Within DFT-r2SCAN, PuIr3B2 (P6/mmm) is found to have a mean interband ε2 from 800 to 2500 nm of 21.

CuMnGaTe<sub>4</sub> (P4<sub>1</sub>22, #91) was studied in r²SCAN+rVV10, where its sizes of spin moments (with spin-orbit coupling, Mn) equals 3.70 μB and its net spin moment (with spin-orbit coupling) equals 3.21 μB per formula unit.

Within DFT-r2SCAN, K<sub>7</sub>PbBi<sub>2</sub>B<sub>15</sub>O<sub>30</sub> (R32, #155) is found to have a field gradient Vzz (Pb) of -19.9 ×10²¹ V/m², a field gradient's asymmetry (Pb) of 0.00, a field gradient Vzz (Bi) of -3.73 ×10²¹ V/m², a field gradient's asymmetry (Bi) of 0.00, a quadrupole coupling size (Bi) of 38.1 MHz and a highest NQR line (Bi) of 6.35 MHz.

TiTaCo (Fmmm, #69) was studied in DFT-r2SCAN, where its Curie temperature equals 73 K, its mean field temperature equals 95 K, its Curie Weiss temperature equals 95 K and its magnon bandwidth equals 353 meV.